DFT results

According to HSE06, CsBa$_{2}$GeS$_{4}$Cl in P2$_{1}$/c has a computed E$_{g}$ of 3.79 eV. As measured, CsBa2GeS4Cl (monoclinic) has a band gap of 3.33 eV. At the r2SCAN level, Ag2WS4 in I-42m shows a net magnetic moment μ of 0.00 μB/atom.